First-principles data

With HSE06 ΔSCF on r2SCAN+rVV10 geometries, we obtain for a C atom (in a molecule with no bond to the surface; bonded to 2 H and 2 C; one of 2 alike) of intact adsorbed butanal on α-cristobalite SiO$_{2}$ (101) with a trimethylsiloxy grafting density of 2.4 nm⁻² and a surface OH density of 2.4 nm⁻² (surface concentration Γ = 0.61 nm⁻²) (remark: its lab check passed, but had no case like this; one of several forms of this termination; at best metastable, as a reacted form is lower) an E$_{B}$(C 1s) (adsorbate-free surface E$_{vac}$ = 0, calibrated to one experimental line) of 290.13 eV.